Calculated properties

Within r²SCAN, from the Fermi surface, InPd₄Ge [Pmc2₁] is found to have a mean plasma frequency of 3.52 eV.

Within r²SCAN+rVV10, from the Fermi surface, InHgCs₂Br₆ [Fm3̄m] is found to have a mean plasma frequency of 2.63 eV.

Within r²SCAN, from the Fermi surface, Ti₃MgN₄ [Cmmm] is found to have a mean plasma frequency of 5.06 eV.

AlTi₃C₄ [Pm3̄m] was studied in r²SCAN, from the Fermi surface, where its mean plasma frequency equals 4.58 eV.

Within r²SCAN+rVV10, from the Fermi surface, B19 CdMg is found to have a mean plasma frequency of 6.70 eV.

Within r²SCAN+rVV10, from the Fermi surface, sulphotsumoite (Bi₃Te₂S) is found to have a mean plasma frequency of 0.32 eV.

Within r²SCAN, from the Fermi surface, In₆Cu₆Y [Immm] is found to have a mean plasma frequency of 5.19 eV.

Y4TeSe3 [P63/mmc] was studied in r²SCAN, from the Fermi surface, where its mean plasma frequency equals 2.66 eV.

Within r²SCAN, from the Fermi surface, CoHoSi₂ [Cmcm] is found to have a mean plasma frequency of 4.73 eV.

Within r²SCAN, from the Fermi surface, BeNi₂Si [Fm3̄m] is found to have a mean plasma frequency of 7.58 eV.

Within r²SCAN, from the Fermi surface, ZrNb3C4 [R-3m] is found to have a mean plasma frequency of 5.49 eV.

Zr₃GeN₂ [P6₃/mmc] was studied in r²SCAN, from the Fermi surface, where its mean plasma frequency equals 4.12 eV.

Within r²SCAN, from the Fermi surface, Al₃AgY₂ [Cm] is found to have a mean plasma frequency of 3.31 eV.

NiNbAs₂ [Pnma] was studied in r²SCAN, from the Fermi surface, where its mean plasma frequency equals 2.69 eV.

Within r²SCAN, from the Fermi surface, GaCo₂Ge₂ [P3̄m1] is found to have a mean plasma frequency of 3.97 eV.

Within r²SCAN, from the Fermi surface, AlIn₅Mg₄ [P4/m] is found to have a mean plasma frequency of 7.80 eV.

Within r²SCAN+rVV10, from the Fermi surface, Os₂Hf [I4₁/amd] is found to have a mean plasma frequency of 5.35 eV.

Sn₆CsTe₈ [P3̄] was studied in r²SCAN+rVV10, from the Fermi surface, where its mean plasma frequency equals 1.76 eV.

niobium triselenide (NbSe₃) [P2₁/m] was studied in r²SCAN+rVV10, from the Fermi surface, where its mean plasma frequency equals 1.74 eV. When it is measured, the plasma energy is 1.15 eV (along chain direction).

Within r²SCAN, from the Fermi surface, TiSc₃N₄ [Cmmm] is found to have a mean plasma frequency of 4.69 eV.

Ga₄IrSr [Pmma] was studied in r²SCAN, from the Fermi surface, where its mean plasma frequency equals 3.80 eV.

HfTa3C4 [Pm-3m] was studied in r²SCAN, from the Fermi surface, where its mean plasma frequency equals 7.35 eV.

famatinite Cu3SbS4 [I-42m] was studied in r²SCAN, from the Fermi surface, where its mean plasma frequency equals 0.98 eV.

Al₃Ni₄Ta [R3̄m] was studied in r²SCAN, from the Fermi surface, where its mean plasma frequency equals 3.56 eV.